{"formula": "diamond-cubic Ge", "sg": "Fd-3m", "case": "Ag on Ge's site, at the measured lattice, charge -3, atom: Ge with 1 Ag at 2.42 Å and 3 Ge at 2.43 Å, 2.4 Å from the defect", "xc": "r2SCAN", "ground-state partial charge on germanium from Bader analysis [e]": 0.06, "Bader charge difference Δq of Ge (defective minus pristine crystal) [e]": 0.06}